{"compound": "AlMgBa4", "space_group": "P4/mmm", "method": "SCAN+rVV10", "electronic density of states near the Fermi level (within about 0.2 eV) [states/eV per atom]": 0.775}
{"compound": "WFr2OCl5", "space_group": "I4mm", "method": "optB86b-vdW", "remark": "doubtful: the average over energy may be far from the value at the Fermi level itself, and can even change the other way", "electronic density of states near the Fermi level (within about 0.2 eV) [states/eV per atom]": 0.511}
{"compound": "Na2MoBr6", "space_group": "R-3", "method": "PBEsol", "electronic density of states near the Fermi level (within about 0.2 eV) [states/eV per atom]": 0.601, "spin polarization ratio near the Fermi energy [%]": 100, "max. atomic spin moment m_s [μ_B]": 1.989}
{"compound": "AlCuNi2", "space_group": "I4/mmm", "system": "under biaxial strain of +1% in the (001) plane, other dimensions fixed", "method": "rev-vdW-DF2", "electronic density of states near the Fermi level (within about 0.2 eV) [states/eV per atom]": 0.325, "avg. Fermi velocity v_F [10⁵ m/s]": 6.845, "strain energy [meV per atom]": 2.410, "average in-plane stress (tensile positive) [GPa]": 3.441}